Calculated properties

DFT (PBEsol) predicts that trigonal C2SiZr (#156) has a ρ of 4.516 g/cm^3, a mean nearest-neighbour distance of 1.970 Å, an a-axis lattice constant of 3.326 Å, a c of 16.51 Å and a Zr-site bond length averaged over the 4 nearest neighbours of 2.134 Å.
DFT (PBE) predicts that B2 AlCo (Pm-3m) has a ρ of 6.157 g/cm^3, a mean nearest-neighbour distance of 2.469 Å, an a-axis lattice constant of 2.851 Å and an Al-site bond length averaged over the 8 nearest neighbours of 2.469 Å. In experiments on it, the density is 6.07 g/cm³ (pycnometric) and a = 2.88 Å (β, B2, CsCl type, phase in Co-Al-W alloys).
r2SCAN meta-GGA predicts that double perovskite MoO6Sr2V (remark: not the ground state; doubtful) has a ρ of 5.854 g/cm^3, a mean nearest-neighbour distance of 2.098 Å, an a-axis lattice constant of 7.799 Å and a V-site bond length averaged over the 6 nearest neighbours of 1.928 Å.
DFT-LDA predicts that cubic Ba2PS6Sb (#225) has a ρ of 4.608 g/cm^3, a mean nearest-neighbour distance of 2.528 Å, an a-axis lattice constant of 9.631 Å and a P-site bond length averaged over the 6 nearest neighbours of 2.275 Å.
rVV10 predicts that ZnSn3O4 (P4mm) has a ρ of 5.565 g/cm^3, a mean nearest-neighbour distance of 2.178 Å, an a-axis lattice constant of 3.909 Å, a c of 9.482 Å and a Zn-site bond length averaged over the 4 nearest neighbours of 2.027 Å.
DFT (PBEsol) gives C40 chromium disilicide a ρ of 5.168 g/cm^3, a mean nearest-neighbour distance of 2.453 Å, an a-axis lattice constant of 4.366 Å, a c of 6.316 Å and a shortest distance between chromium and a neighbouring atom of 2.454 Å. Experimentally, CrSi2 (P6422) has a density of 4910 kg/m³ (C40) and a = 4.42, c = 6.35 Å (C40).
DFT (PBE) predicts that cubic perovskite cesium metaniobate has a ρ of 6.387 g/cm^3, a mean nearest-neighbour distance of 2.244 Å, an a-axis lattice constant of 4.144 Å and a shortest distance between niobium and a neighbouring atom of 2.072 Å.
r2SCAN meta-GGA gives hexagonal BrCa2P (#187) a ρ of 2.498 g/cm^3, a mean nearest-neighbour distance of 2.883 Å, an a-axis lattice constant of 5.043 Å, a c of 5.765 Å and a Ca-site bond length averaged over the 5 nearest neighbours of 2.900 Å.
r2SCAN meta-GGA gives Hg3SeTe2 (C222) a ρ of 7.720 g/cm^3, a mean nearest-neighbour distance of 2.754 Å, an a-axis lattice constant of 6.456 Å, a unit cell dimension b of 19.33 Å and a c of 6.453 Å.
DFT (PBE) gives Pb5Zn3S7Se (P3m1) a ρ of 5.456 g/cm^3, a mean nearest-neighbour distance of 2.592 Å, an a-axis lattice constant of 4.010 Å, a c of 33.57 Å and a Pb-site bond length averaged over the 4 nearest neighbours of 2.906 Å.
DFT (PBEsol) gives orthorhombic O3PbRb2 (#63) a ρ of 5.854 g/cm^3, a mean nearest-neighbour distance of 2.314 Å, an a-axis lattice constant of 10.77 Å, a unit cell dimension b of 7.470 Å, a c of 6.010 Å and a Rb-site bond length averaged over the 5 nearest neighbours of 2.926 Å. Experimentally, O3PbRb2 (Pnma) has a density of 5.84 g/cm³ (single crystal, X-ray density, X-ray diffraction).
r2SCAN meta-GGA gives orthorhombic MoS9W2 (#65) a ρ of 3.765 g/cm^3, a mean nearest-neighbour distance of 2.332 Å, an a-axis lattice constant of 9.069 Å, a unit cell dimension b of 15.70 Å, a c of 4.659 Å and a S-site bond length averaged over the 2 nearest neighbours of 2.338 Å.
DFT (PBEsol) predicts that MgAgZnPb (F-43m) has a ρ of 8.209 g/cm^3, a mean nearest-neighbour distance of 2.985 Å, an a-axis lattice constant of 6.893 Å and a Pb-site bond length averaged over the 8 nearest neighbours of 2.985 Å.
r2SCAN meta-GGA gives YPtGa (P-62m) a ρ of 10.02 g/cm^3, a mean nearest-neighbour distance of 2.771 Å, an a-axis lattice constant of 7.344 Å, a c of 3.765 Å and a Ga-site bond length averaged over the 4 nearest neighbours of 2.718 Å.
DFT (PBEsol) gives hexagonal AlTa (#187) a ρ of 10.23 g/cm^3, a mean nearest-neighbour distance of 2.848 Å, an a-axis lattice constant of 2.911 Å, a c of 4.599 Å and a shortest distance between aluminum and a neighbouring atom of 2.848 Å.
DFT (PBEsol) predicts that AlTaO4 (P-4m2) has a ρ of 7.711 g/cm^3, a mean nearest-neighbour distance of 1.910 Å, an a-axis lattice constant of 3.386 Å, a c of 5.107 Å and an Al-site bond length averaged over the 4 nearest neighbours of 1.910 Å. As measured, AlTaO4 (alumotantite, Pbcn) has a density of 7.47 g/cm³.
DFT (PBE) predicts that L12 Ir3Sc has a ρ of 16.81 g/cm^3, a mean nearest-neighbour distance of 2.789 Å, an a-axis lattice constant of 3.945 Å and an Ir-site bond length averaged over the 12 nearest neighbours of 2.789 Å.
DFT (PBEsol) predicts that Zr3Si5C4Ge4 (Pm) has a ρ of 5.255 g/cm^3, a mean nearest-neighbour distance of 2.123 Å, an a-axis lattice constant of 5.107 Å, a unit cell dimension b of 3.165 Å, a c of 14.75 Å and a lattice angle β of the conventional cell of 94.20 deg.
DFT (PBEsol) gives cubic PdPt (#221) a ρ of 16.82 g/cm^3, a mean nearest-neighbour distance of 2.684 Å, an a-axis lattice constant of 3.099 Å and a Pt-site bond length averaged over the 8 nearest neighbours of 2.684 Å.
DFT (PBEsol) gives ZnCuSi2 (Pmn21) a ρ of 5.253 g/cm^3, a mean nearest-neighbour distance of 2.422 Å, an a-axis lattice constant of 3.555 Å, a unit cell dimension b of 5.472 Å, a c of 6.015 Å and a Zn-site bond length averaged over the 10 nearest neighbours of 2.674 Å.
DFT (PBEsol) gives Ba3In2O6 (I4/mmm) (-1.6% biaxial strain in the (100) plane) a ρ of 6.525 g/cm^3, a mean nearest-neighbour distance of 2.238 Å, a d_max from Ba to its first coordination shell of 2.764 Å and an out-of-plane strain normal to (100) of 1.752 %.
PBE+D3(BJ) predicts that trigonal ReS6Se2V3 (#156) has a ρ of 5.634 g/cm^3, a mean nearest-neighbour distance of 2.374 Å, an a-axis lattice constant of 3.166 Å, a c of 23.40 Å and a V-site bond length averaged over the 6 nearest neighbours of 2.364 Å.
r2SCAN meta-GGA gives cubic O6PbSrTi2 (#225) (ε_[001] = -1%, uniaxial) a ρ of 6.702 g/cm^3, a mean nearest-neighbour distance of 2.118 Å, a minimum distance from Sr to its nearest neighbors of 2.767 Å, a d_max from Sr to its first coordination shell of 2.784 Å and an average strain perpendicular to the loading direction of 0.267 %.
DFT (PBE) gives CrNbO4 (Cmcm) a ρ of 4.471 g/cm^3, a mean nearest-neighbour distance of 1.874 Å, an a-axis lattice constant of 5.743 Å, a unit cell dimension b of 8.824 Å, a c of 6.125 Å and a Nb-site bond length averaged over the 4 nearest neighbours of 1.870 Å.